Relaxed structures from a DFT study of Mn substituting for Ti at the coincidence interface of C54 TiSi2(001) with Ti-terminated TiN(111)

They can include metastable forms and reference structures, such as a clean host or a free molecule. Learned potentials proposed many of the starting structures, and made any amorphous part.

A periodic cell (MnN57Si84Ti117, net moment 0.6 μB), relaxed in r2SCAN with the first 59 atoms held:
259
Lattice="11.873 4.1324 0 2.3153 12.3972 0 -0.4881 -0.3071 22.7451" pbc="T T T"
N 1.489 0.721 18.71
N 5.993 2.881 18.668
N 3.136 3.07 18.7
N 7.623 5.269 18.695
N 4.684 5.479 18.718
N 9.222 7.666 18.739
N 3.45 8.088 18.72
N 10.833 10.036 18.676
N 7.937 10.29 18.726
N 2.166 10.709 18.737
N 12.441 12.46 18.709
N 9.554 12.662 18.678
N 6.671 12.865 18.701
N 11.152 15.067 18.676
N 10.489 5.062 18.759
N 1.853 5.725 18.753
N 12.097 7.457 18.769
N 6.315 7.886 18.763
N 5.061 10.464 18.775
Ti 6.109 4.567 19.762
Ti 10.93 11.698 19.77
Ti 0.026 -0.016 19.913
Ti 4.564 2.109 19.883
Ti 1.655 2.391 19.912
Ti 8.968 4.285 19.94
Ti 7.717 6.919 19.888
Ti 4.81 7.104 19.927
Ti 12.232 9.164 19.925
Ti 9.324 9.356 19.869
Ti 3.497 9.743 19.923
Ti 8.077 11.992 19.931
Ti 5.141 12.143 19.874
Ti 12.467 14.15 19.894
Ti 9.672 14.332 19.906
Ti 3.227 4.673 19.955
Ti 10.572 6.721 20.025
Ti 1.941 7.447 19.95
Ti 6.492 9.552 20.028
Si 1.203 1.204 22.134
Si 3.486 2.709 22.093
Si 8.522 5.519 22.101
Si 6.182 6.657 22.086
Si 1.659 9.376 22.079
Si 10.833 9.557 22.088
Si 8.543 10.79 22.101
Si 3.856 11.013 22.117
Si 8.488 13.602 22.071
Si 10.798 15.091 22.109
Si 3.765 5.577 22.229
Si 1.316 6.602 22.236
Ti 6.071 3.892 22.257
Ti 1.279 3.96 22.319
Ti 10.782 3.991 22.339
Ti 3.899 8.213 22.34
Ti 8.494 8.15 22.325
Ti 6.212 12.269 22.303
Ti 10.915 12.4 22.256
Si 10.831 6.714 22.496
Si 6.184 9.599 22.482
Ti 5.427 2.257 1.53
Ti 12.565 14.658 1.542
Si 3.087 3.674 1.629
Si 7.869 3.659 1.596
Si 5.373 5.001 1.612
Ti 7.81 6.384 1.621
Si 3.04 9.111 1.642
Ti 10.191 10.522 1.603
Si 3.072 11.901 1.627
Si 7.856 11.874 1.648
Si 12.616 11.92 1.606
Si 5.356 13.271 1.598
Si 10.121 13.265 1.591
Ti 0.716 2.233 1.721
Si 10.137 5.029 1.697
Ti 3.057 6.39 1.686
Si 5.489 7.77 1.704
Si 10.182 7.778 1.727
Si 7.812 9.121 1.717
Si 12.51 9.128 1.691
Ti 5.4 10.542 1.704
Si 5.509 3.636 3.745
Si 10.243 11.935 3.745
Si 7.751 13.279 3.728
Si 0.675 0.834 3.826
Ti 3.085 2.258 3.756
Si 10.267 3.639 3.781
Si 0.741 3.655 3.805
Si 3.05 4.994 3.796
Si 7.793 4.975 3.791
Ti 5.459 6.363 3.803
Ti 10.21 6.379 3.843
Si 3.103 7.785 3.798
Si 7.863 7.757 3.816
Si 5.422 9.127 3.809
Si 10.176 9.155 3.796
Ti 3.056 10.524 3.789
Ti 7.827 10.53 3.801
Ti 12.577 10.547 3.786
Si 5.465 11.945 3.797
Si 12.513 13.284 3.755
Ti 10.167 14.659 3.756
Si 4.345 1.617 5.866
Si 1.874 2.902 5.908
Si 6.633 2.951 5.925
Ti 4.279 4.33 5.919
Si 1.925 5.719 5.909
Si 4.233 7.077 5.909
Ti 6.638 8.437 5.93
Ti 1.883 8.479 5.919
Ti 11.392 8.456 5.909
Si 9.043 9.826 5.91
Si 4.287 9.853 5.912
Si 6.599 11.198 5.896
Si 11.343 11.214 5.906
Ti 4.248 12.587 5.944
Ti 9.001 12.607 5.859
Si 11.418 14.008 5.911
Ti 9.046 4.328 5.951
Si 6.703 5.695 5.954
Si 11.463 5.702 5.973
Si 8.972 7.05 5.966
Si 13.7 15.332 5.966
Ti 1.931 4.3 8.011
Ti 4.303 8.457 8.035
Si 11.451 9.849 8.023
Si 6.704 9.869 8.01
Si 9.05 11.211 7.964
Ti 6.617 12.621 7.969
Si 9.073 13.954 8.005
Si 1.972 1.574 8.102
Si 4.265 2.948 8.058
Si 9.099 5.718 8.117
Si 4.299 5.751 8.059
Si 6.597 7.043 8.091
Si 1.839 7.069 8.055
Si 11.356 7.102 8.053
Ti 9.039 8.474 8.11
Si 1.982 9.829 8.108
Si 4.237 11.174 8.07
Ti 11.408 12.604 8.077
Si 11.333 15.327 8.109
Ti 6.622 4.332 8.168
Ti 11.463 4.319 8.171
Si 7.891 11.946 9.921
Mn 2.988 6.349 9.981
Ti 0.634 2.326 10.144
Ti 5.601 2.284 10.098
Si 0.859 5.074 10.073
Ti 10.227 10.533 10.123
Ti 5.546 10.578 10.123
Ti 7.837 6.302 10.195
Si 5.702 7.983 10.227
Ti 12.646 14.767 10.191
Si 3.036 3.418 10.301
Si 7.886 3.6 10.328
Si 5.085 5.208 10.347
Si 10.204 7.916 10.348
Si 3.168 8.787 10.293
Si 3.348 11.876 10.347
Si 12.504 12.011 10.319
Si 10.186 13.165 10.332
Si 5.671 13.277 10.315
Si 10.245 5.055 10.379
Si 7.906 9.204 10.369
Ti 4.827 7.107 12.445
Ti 8.077 11.934 12.4
Ti 4.441 2.152 12.514
Ti 8.993 4.337 12.534
Ti 6.18 4.52 12.516
Ti 3.26 4.794 12.463
Ti 10.582 6.668 12.508
Ti 1.989 7.403 12.461
Ti 12.12 9.08 12.462
Ti 6.433 9.505 12.528
Ti 3.554 9.857 12.504
Ti 10.952 11.738 12.548
Ti 5.135 12.139 12.538
Ti 9.688 14.379 12.493
Ti -0.085 0.021 12.558
Ti 1.64 2.384 12.574
Ti 7.717 6.967 12.64
Ti 9.333 9.313 12.578
Ti 12.554 14.09 12.638
N 2.982 1.414 13.727
N 0.112 1.66 13.742
N 7.503 3.601 13.746
N 4.606 3.831 13.674
N 1.72 4.065 13.658
N 6.205 6.209 13.706
N 3.33 6.438 13.681
N 10.705 8.361 13.732
N 4.93 8.808 13.681
N 2.093 9.038 13.708
N 12.346 10.771 13.662
N 9.436 11.001 13.699
N 6.563 11.207 13.679
N 3.651 11.463 13.744
N 11.04 13.395 13.737
N 8.169 13.603 13.67
N 9.096 6.003 13.757
N 7.823 8.62 13.768
N 12.666 15.776 13.761
Ti 5.973 2.882 14.906
Ti 3.097 3.1 14.933
Ti 4.72 5.489 14.909
Ti 1.829 5.699 14.9
Ti 12.098 7.454 14.94
Ti 3.446 8.099 14.923
Ti 10.84 10.061 14.921
Ti 7.932 10.281 14.937
Ti 5.057 10.484 14.93
Ti 12.449 12.432 14.941
Ti 9.549 12.665 14.91
Ti 6.673 12.875 14.909
Ti 1.487 0.703 14.955
Ti 10.474 5.059 14.965
Ti 7.589 5.271 14.954
Ti 9.219 7.678 14.974
Ti 6.315 7.884 14.961
Ti 2.192 10.703 14.963
Ti 11.168 15.057 14.96
N -0.013 -0.014 16.239
N 4.481 2.148 16.191
N 1.605 2.38 16.225
N 8.986 4.338 16.226
N 6.088 4.548 16.198
N 3.211 4.769 16.199
N 10.605 6.721 16.235
N 7.715 6.943 16.233
N 4.823 7.156 16.217
N 1.957 7.371 16.205
N 12.217 9.117 16.21
N 9.327 9.33 16.221
N 6.441 9.544 16.228
N 3.571 9.759 16.226
N 10.938 11.72 16.198
N 8.051 11.94 16.203
N 5.184 12.151 16.216
N 12.563 14.116 16.222
N 9.665 14.328 16.197
Ti 2.983 1.429 17.487
Ti 0.114 1.659 17.529
Ti 7.488 3.607 17.464
Ti 4.59 3.826 17.464
Ti 1.724 4.048 17.512
Ti 9.104 5.998 17.52
Ti 6.202 6.223 17.481
Ti 3.334 6.426 17.496
Ti 10.725 8.382 17.507
Ti 7.815 8.601 17.526
Ti 4.949 8.829 17.53
Ti 2.058 9.042 17.496
Ti 12.338 10.776 17.473
Ti 9.437 10.983 17.463
Ti 6.56 11.205 17.509
Ti 3.682 11.434 17.498
Ti 11.06 13.392 17.469
Ti 8.182 13.604 17.469
Ti 12.682 15.788 17.518

A periodic cell (MnN57Si84Ti117, net moment 1.4 μB), relaxed in r2SCAN with the first 59 atoms held:
259
Lattice="11.873 4.1324 0 2.3153 12.3972 0 -0.4881 -0.3071 22.7451" pbc="T T T"
N 1.489 0.721 18.71
N 5.993 2.881 18.668
N 3.136 3.07 18.7
N 7.623 5.269 18.695
N 4.684 5.479 18.718
N 9.222 7.666 18.739
N 3.45 8.088 18.72
N 10.833 10.036 18.676
N 7.937 10.29 18.726
N 2.166 10.709 18.737
N 12.441 12.46 18.709
N 9.554 12.662 18.678
N 6.671 12.865 18.701
N 11.152 15.067 18.676
N 10.489 5.062 18.759
N 1.853 5.725 18.753
N 12.097 7.457 18.769
N 6.315 7.886 18.763
N 5.061 10.464 18.775
Ti 6.109 4.567 19.762
Ti 10.93 11.698 19.77
Ti 0.026 -0.016 19.913
Ti 4.564 2.109 19.883
Ti 1.655 2.391 19.912
Ti 8.968 4.285 19.94
Ti 7.717 6.919 19.888
Ti 4.81 7.104 19.927
Ti 12.232 9.164 19.925
Ti 9.324 9.356 19.869
Ti 3.497 9.743 19.923
Ti 8.077 11.992 19.931
Ti 5.141 12.143 19.874
Ti 12.467 14.15 19.894
Ti 9.672 14.332 19.906
Ti 3.227 4.673 19.955
Ti 10.572 6.721 20.025
Ti 1.941 7.447 19.95
Ti 6.492 9.552 20.028
Si 1.203 1.204 22.134
Si 3.486 2.709 22.093
Si 8.522 5.519 22.101
Si 6.182 6.657 22.086
Si 1.659 9.376 22.079
Si 10.833 9.557 22.088
Si 8.543 10.79 22.101
Si 3.856 11.013 22.117
Si 8.488 13.602 22.071
Si 10.798 15.091 22.109
Si 3.765 5.577 22.229
Si 1.316 6.602 22.236
Ti 6.071 3.892 22.257
Ti 1.279 3.96 22.319
Ti 10.782 3.991 22.339
Ti 3.899 8.213 22.34
Ti 8.494 8.15 22.325
Ti 6.212 12.269 22.303
Ti 10.915 12.4 22.256
Si 10.831 6.714 22.496
Si 6.184 9.599 22.482
Ti 5.421 2.258 1.529
Ti 12.561 14.661 1.538
Si 3.081 3.673 1.629
Si 7.863 3.66 1.597
Si 5.369 5.003 1.612
Ti 7.805 6.386 1.621
Si 3.036 9.112 1.639
Ti 10.186 10.523 1.601
Si 3.068 11.902 1.627
Si 12.613 11.923 1.601
Si 5.351 13.272 1.599
Si 10.115 13.269 1.586
Ti 0.711 2.232 1.722
Si 10.133 5.033 1.692
Ti 3.052 6.39 1.683
Si 5.485 7.773 1.707
Si 10.175 7.779 1.725
Si 7.807 9.122 1.717
Si 12.503 9.127 1.684
Ti 5.395 10.545 1.705
Si 7.85 11.877 1.651
Si 5.491 3.638 3.744
Si 10.222 11.938 3.739
Si 7.73 13.282 3.731
Si 12.494 13.288 3.744
Si 0.66 0.833 3.826
Ti 3.068 2.262 3.76
Si 10.247 3.641 3.775
Si 0.727 3.66 3.801
Si 3.037 4.997 3.792
Si 7.772 4.978 3.79
Ti 5.442 6.364 3.803
Ti 10.192 6.381 3.837
Si 3.088 7.783 3.796
Si 7.842 7.76 3.816
Si 5.401 9.129 3.812
Si 10.16 9.157 3.791
Ti 3.041 10.525 3.784
Ti 7.805 10.533 3.803
Ti 12.557 10.55 3.77
Si 5.446 11.949 3.807
Ti 10.148 14.659 3.755
Si 4.327 1.624 5.882
Si 1.848 2.904 5.911
Si 6.607 2.952 5.922
Ti 4.258 4.331 5.92
Ti 9.023 4.325 5.943
Si 1.898 5.73 5.885
Si 4.216 7.081 5.912
Ti 6.615 8.441 5.936
Ti 1.86 8.494 5.905
Ti 11.372 8.454 5.905
Si 9.017 9.815 5.899
Si 4.267 9.868 5.914
Si 6.577 11.203 5.907
Si 11.332 11.226 5.884
Ti 8.984 12.609 5.855
Si 11.398 14.008 5.909
Si 13.681 15.346 5.947
Si 6.684 5.701 5.957
Si 11.442 5.711 5.965
Si 8.948 7.043 5.962
Ti 4.226 12.602 5.961
Si 9.026 11.194 7.943
Ti 1.909 4.313 7.989
Si 1.823 7.083 7.99
Ti 4.255 8.475 8.03
Si 6.67 9.868 8.03
Si 11.386 9.855 7.988
Ti 6.59 12.628 7.986
Si 9.055 13.954 7.996
Si 4.22 2.944 8.083
Ti 11.428 4.341 8.142
Si 4.269 5.749 8.063
Si 9.076 5.719 8.111
Si 6.564 7.063 8.111
Si 11.308 7.091 8.069
Ti 8.997 8.461 8.098
Si 1.939 9.861 8.087
Si 4.196 11.198 8.091
Ti 11.375 12.596 8.078
Si 11.319 15.323 8.105
Si 1.954 1.591 8.171
Ti 6.616 4.328 8.162
Si 7.909 11.906 9.904
Mn 0.57 2.348 10.045
Si 12.484 8.984 9.975
Ti 5.617 2.294 10.1
Ti 2.875 6.286 10.102
Ti 10.206 10.515 10.113
Ti 5.506 10.592 10.134
Ti 7.808 6.301 10.2
Si 5.518 7.95 10.224
Ti 12.67 14.836 10.191
Si 2.881 3.493 10.319
Si 7.892 3.61 10.329
Si 10.136 7.878 10.325
Si 3.066 8.928 10.252
Si 7.846 9.179 10.349
Si 3.408 12.151 10.341
Si 10.18 13.155 10.348
Si 10.285 5.112 10.366
Si 5.152 5.161 10.359
Si 12.502 12.048 10.366
Si 5.836 13.225 10.384
Ti 12.178 9.124 12.424
Ti 8.069 11.943 12.394
Ti 4.442 2.146 12.518
Ti 1.626 2.361 12.482
Ti 9.01 4.338 12.521
Ti 6.196 4.51 12.544
Ti 3.289 4.778 12.51
Ti 10.579 6.69 12.505
Ti 4.839 7.081 12.487
Ti 1.982 7.415 12.516
Ti 6.43 9.495 12.521
Ti 3.565 9.842 12.514
Ti 9.694 14.379 12.499
Ti -0.08 0.012 12.555
Ti 7.723 6.959 12.648
Ti 9.339 9.308 12.563
Ti 10.944 11.741 12.559
Ti 5.136 12.137 12.554
Ti 12.556 14.086 12.63
N 1.726 4.045 13.641
N 2.972 1.421 13.721
N 0.117 1.662 13.709
N 4.623 3.818 13.694
N 6.22 6.201 13.729
N 3.337 6.435 13.72
N 10.724 8.375 13.71
N 4.936 8.8 13.692
N 2.098 9.047 13.722
N 12.345 10.774 13.677
N 9.433 10.997 13.694
N 6.565 11.201 13.677
N 3.652 11.454 13.742
N 11.043 13.397 13.741
N 8.173 13.6 13.674
N 7.517 3.598 13.754
N 9.109 6.002 13.751
N 7.828 8.621 13.763
N 12.672 15.777 13.762
Ti 1.485 0.706 14.944
Ti 5.977 2.875 14.915
Ti 3.099 3.096 14.925
Ti 4.729 5.484 14.934
Ti 1.836 5.695 14.906
Ti 12.105 7.452 14.915
Ti 3.454 8.097 14.94
Ti 10.844 10.053 14.914
Ti 7.937 10.28 14.932
Ti 5.06 10.481 14.936
Ti 12.455 12.436 14.947
Ti 9.552 12.661 14.911
Ti 6.673 12.869 14.907
Ti 10.481 5.065 14.96
Ti 7.606 5.271 14.96
Ti 9.223 7.68 14.97
Ti 6.322 7.883 14.964
Ti 2.194 10.703 14.966
Ti 11.176 15.055 14.96
N -0.011 -0.011 16.237
N 4.481 2.145 16.191
N 1.603 2.379 16.217
N 8.993 4.337 16.228
N 6.097 4.545 16.204
N 3.213 4.763 16.203
N 10.611 6.724 16.228
N 7.723 6.943 16.235
N 4.828 7.155 16.225
N 1.958 7.368 16.213
N 12.218 9.112 16.206
N 9.33 9.331 16.218
N 6.444 9.544 16.229
N 3.573 9.761 16.232
N 10.939 11.717 16.198
N 8.05 11.939 16.202
N 5.183 12.152 16.213
N 12.565 14.116 16.227
N 9.671 14.325 16.2
Ti 2.984 1.428 17.485
Ti 0.115 1.66 17.526
Ti 7.49 3.607 17.467
Ti 4.59 3.825 17.468
Ti 1.723 4.046 17.509
Ti 9.108 5.999 17.519
Ti 6.206 6.224 17.485
Ti 3.335 6.423 17.502
Ti 10.726 8.38 17.504
Ti 7.818 8.602 17.525
Ti 4.951 8.829 17.533
Ti 2.058 9.042 17.5
Ti 12.336 10.775 17.474
Ti 9.436 10.982 17.463
Ti 6.561 11.205 17.509
Ti 3.683 11.436 17.498
Ti 11.061 13.392 17.471
Ti 8.183 13.602 17.469
Ti 12.684 15.789 17.517

A periodic cell (MnN57Si84Ti117, net moment 0.6 μB), relaxed in r2SCAN with the first 59 atoms held:
259
Lattice="11.873 4.1324 0 2.3153 12.3972 0 -0.4881 -0.3071 22.7451" pbc="T T T"
N 1.489 0.721 18.71
N 5.993 2.881 18.668
N 3.136 3.07 18.7
N 7.623 5.269 18.695
N 4.684 5.479 18.718
N 9.222 7.666 18.739
N 3.45 8.088 18.72
N 10.833 10.036 18.676
N 7.937 10.29 18.726
N 2.166 10.709 18.737
N 12.441 12.46 18.709
N 9.554 12.662 18.678
N 6.671 12.865 18.701
N 11.152 15.067 18.676
N 10.489 5.062 18.759
N 1.853 5.725 18.753
N 12.097 7.457 18.769
N 6.315 7.886 18.763
N 5.061 10.464 18.775
Ti 6.109 4.567 19.762
Ti 10.93 11.698 19.77
Ti 0.026 -0.016 19.913
Ti 4.564 2.109 19.883
Ti 1.655 2.391 19.912
Ti 8.968 4.285 19.94
Ti 7.717 6.919 19.888
Ti 4.81 7.104 19.927
Ti 12.232 9.164 19.925
Ti 9.324 9.356 19.869
Ti 3.497 9.743 19.923
Ti 8.077 11.992 19.931
Ti 5.141 12.143 19.874
Ti 12.467 14.15 19.894
Ti 9.672 14.332 19.906
Ti 3.227 4.673 19.955
Ti 10.572 6.721 20.025
Ti 1.941 7.447 19.95
Ti 6.492 9.552 20.028
Si 1.203 1.204 22.134
Si 3.486 2.709 22.093
Si 8.522 5.519 22.101
Si 6.182 6.657 22.086
Si 1.659 9.376 22.079
Si 10.833 9.557 22.088
Si 8.543 10.79 22.101
Si 3.856 11.013 22.117
Si 8.488 13.602 22.071
Si 10.798 15.091 22.109
Si 3.765 5.577 22.229
Si 1.316 6.602 22.236
Ti 6.071 3.892 22.257
Ti 1.279 3.96 22.319
Ti 10.782 3.991 22.339
Ti 3.899 8.213 22.34
Ti 8.494 8.15 22.325
Ti 6.212 12.269 22.303
Ti 10.915 12.4 22.256
Si 10.831 6.714 22.496
Si 6.184 9.599 22.482
Ti 5.41 2.248 1.531
Ti 12.549 14.653 1.539
Si 3.069 3.664 1.629
Si 7.851 3.651 1.601
Si 5.356 4.992 1.609
Ti 7.792 6.377 1.622
Si 3.025 9.103 1.638
Ti 10.172 10.514 1.603
Si 3.057 11.892 1.63
Si 12.6 11.914 1.604
Si 5.339 13.261 1.595
Si 10.104 13.26 1.587
Ti 0.7 2.221 1.72
Si 10.117 5.022 1.691
Ti 3.039 6.381 1.682
Si 5.471 7.762 1.71
Si 10.165 7.769 1.727
Si 7.796 9.111 1.718
Si 12.489 9.119 1.68
Ti 5.384 10.533 1.704
Si 7.836 11.865 1.655
Si 5.466 3.626 3.744
Si 10.191 11.93 3.745
Si 7.707 13.269 3.735
Si 12.463 13.277 3.747
Si 0.63 0.825 3.826
Ti 3.042 2.249 3.754
Si 0.695 3.646 3.797
Si 10.219 3.632 3.779
Si 3.007 4.987 3.787
Si 7.744 4.968 3.794
Ti 5.414 6.352 3.802
Ti 10.164 6.37 3.84
Si 7.814 7.748 3.823
Si 3.058 7.771 3.796
Si 5.377 9.114 3.81
Si 10.122 9.148 3.795
Ti 3.01 10.514 3.789
Ti 7.777 10.521 3.808
Ti 12.526 10.539 3.773
Si 5.423 11.937 3.801
Ti 10.123 14.649 3.76
Si 4.288 1.608 5.876
Si 1.817 2.893 5.892
Si 6.575 2.937 5.926
Ti 4.229 4.317 5.911
Si 1.858 5.707 5.888
Si 4.177 7.057 5.904
Ti 6.576 8.431 5.944
Ti 11.332 8.437 5.897
Ti 1.824 8.476 5.903
Si 4.231 9.837 5.912
Si 8.988 9.824 5.924
Si 6.536 11.185 5.909
Si 11.29 11.213 5.888
Ti 4.201 12.574 5.949
Ti 8.943 12.588 5.871
Si 11.368 13.992 5.917
Ti 8.986 4.31 5.952
Si 6.647 5.698 5.963
Si 11.404 5.686 5.972
Si 8.918 7.032 5.962
Si 13.644 15.337 5.956
Ti 1.859 4.292 7.987
Si 1.762 7.056 7.987
Si 11.273 7.094 8.049
Ti 4.173 8.448 8.024
Si 11.301 9.841 7.98
Si 8.905 11.2 8.004
Ti 6.545 12.613 7.982
Si 8.988 13.945 8.01
Si 1.901 1.566 8.087
Si 4.189 2.939 8.067
Si 4.221 5.728 8.055
Si 9.014 5.7 8.123
Si 6.488 7.072 8.122
Ti 8.927 8.444 8.098
Si 1.883 9.851 8.085
Si 6.624 9.857 8.066
Si 4.17 11.147 8.074
Ti 11.301 12.575 8.088
Si 11.248 15.311 8.11
Ti 6.562 4.32 8.162
Ti 11.408 4.304 8.18
Si 12.444 9.056 9.946
Mn 5.475 10.566 10.019
Si 7.655 11.852 10.018
Ti 0.563 2.241 10.131
Ti 5.521 2.228 10.106
Ti 2.866 6.302 10.1
Ti 10.134 10.498 10.121
Ti 7.715 6.285 10.196
Si 2.851 8.906 10.223
Ti 12.53 14.738 10.194
Si 2.893 3.544 10.322
Si 7.805 3.59 10.34
Si 10.098 7.859 10.332
Si 5.374 8.061 10.251
Si 7.818 9.113 10.324
Si 3.352 11.741 10.336
Si 5.494 13.398 10.286
Si 10.162 5.039 10.367
Si 5.115 5.126 10.357
Si 12.425 11.948 10.361
Si 10.069 13.105 10.35
Ti 12.183 9.117 12.405
Ti -0.071 0.017 12.53
Ti 4.455 2.151 12.537
Ti 8.992 4.326 12.535
Ti 6.194 4.514 12.546
Ti 3.294 4.786 12.521
Ti 10.594 6.669 12.502
Ti 4.856 7.077 12.495
Ti 1.982 7.421 12.521
Ti 6.419 9.516 12.473
Ti 3.581 9.842 12.457
Ti 8.138 11.964 12.45
Ti 5.153 12.124 12.489
Ti 9.702 14.381 12.498
Ti 1.657 2.381 12.552
Ti 7.735 6.963 12.641
Ti 9.338 9.311 12.563
Ti 10.951 11.745 12.557
Ti 12.568 14.095 12.646
N 6.583 11.211 13.642
N 2.989 1.4 13.717
N 0.125 1.658 13.725
N 4.628 3.819 13.706
N 1.732 4.06 13.662
N 6.231 6.204 13.731
N 3.343 6.441 13.72
N 10.728 8.373 13.702
N 7.823 8.628 13.745
N 4.949 8.806 13.674
N 2.113 9.052 13.72
N 12.351 10.775 13.68
N 9.452 10.992 13.708
N 3.668 11.455 13.72
N 11.058 13.399 13.745
N 8.183 13.609 13.69
N 7.513 3.599 13.763
N 9.111 6 13.75
N 12.683 15.781 13.757
Ti 1.495 0.704 14.937
Ti 5.984 2.872 14.924
Ti 3.109 3.093 14.939
Ti 4.732 5.485 14.938
Ti 1.844 5.698 14.909
Ti 12.105 7.456 14.922
Ti 3.466 8.106 14.93
Ti 10.847 10.056 14.913
Ti 7.936 10.28 14.925
Ti 5.079 10.484 14.911
Ti 9.563 12.665 14.923
Ti 6.676 12.864 14.907
Ti 10.485 5.059 14.96
Ti 7.607 5.275 14.963
Ti 9.226 7.68 14.965
Ti 6.331 7.889 14.954
Ti 2.209 10.704 14.953
Ti 12.463 12.438 14.951
Ti 11.181 15.057 14.966
N -0.004 -0.012 16.233
N 4.486 2.143 16.197
N 1.606 2.376 16.218
N 8.997 4.339 16.229
N 6.099 4.547 16.208
N 3.217 4.765 16.207
N 10.612 6.724 16.227
N 7.725 6.946 16.233
N 4.833 7.158 16.222
N 1.966 7.373 16.211
N 12.221 9.114 16.208
N 9.334 9.33 16.215
N 6.446 9.547 16.224
N 3.582 9.764 16.222
N 10.947 11.717 16.201
N 8.056 11.938 16.203
N 5.187 12.147 16.208
N 12.576 14.119 16.224
N 9.677 14.326 16.206
Ti 2.985 1.426 17.485
Ti 0.117 1.659 17.525
Ti 7.493 3.608 17.468
Ti 4.592 3.825 17.471
Ti 1.725 4.045 17.511
Ti 9.11 6 17.519
Ti 6.208 6.226 17.485
Ti 3.336 6.426 17.502
Ti 10.727 8.38 17.505
Ti 7.819 8.602 17.521
Ti 4.953 8.831 17.528
Ti 2.061 9.043 17.499
Ti 12.339 10.775 17.474
Ti 9.439 10.981 17.463
Ti 6.563 11.204 17.509
Ti 3.687 11.435 17.493
Ti 11.064 13.392 17.472
Ti 8.184 13.603 17.471
Ti 12.687 15.789 17.518
